Calculated properties

crystal  symmetry  method  result
CoNi2Si6  P-3m1  SevenNet-0 (machine-learned potential)  energy of formation -0.42 eV per atom
C2TaTi  R-3m  DFT-PBEsol  density of states within about 0.2 eV of the Fermi level 0.292 states/eV per atom; mean Fermi velocity 6.787 10⁵ m/s